{"compound": "Al", "space_group": "Fm-3m", "system": "randomly placed Cu atoms on Al sites, 5.8 per 100 lattice sites", "method": "PBEsol", "minimum Cu–Cu nearest-neighbor distance [angstrom]": 2.84, "shortest Cu–Al distance [angstrom]": 2.64, "minimum Al–Al nearest-neighbor distance [angstrom]": 2.67}